Calculated properties

Within MACE-MPA-0 (machine-learned potential), rhombohedral aluminum carbide (under uniaxial strain of +2.4% in the [1-100] direction, other dimensions fixed) is found to have an E(ε) − E(0) of 5.890 meV/atom and a σ<sub>uniaxial</sub> (tensile > 0) of 6.612 GPa.

W2VCrN4 (Pmm2) (+2% uniaxial strain along [100], other dimensions held) was studied in MACE-MPA-0 (machine-learned potential), where its E(ε) − E(0) equals 6.381 meV/atom and its σ<sub>uniaxial</sub> (tensile > 0) equals 10.64 GPa.

Within PET-MAD-S 1.6 (machine-learned potential), a sheet of SnZnSSe (+2% uniaxial strain in its plane, at right angles to a shortest lattice vector, other dimensions held) (remark: doubtful: it relaxed to a cell whose proportions differ from the given one's by over 8%) is found to have an E(ε) − E(0) of 0.406 meV/atom and an in-plane uniaxial stress (+ tensile, − compressive) of 0.119 N/m.

CdHgBe3Se5 (Imm2) (+2.4% uniaxial strain along [100]) was studied in MACE-MPA-0+D3(BJ) (machine-learned potential), where its E(ε) − E(0) equals 2.827 meV/atom and its σ<sub>uniaxial</sub> (tensile > 0) equals 1.778 GPa.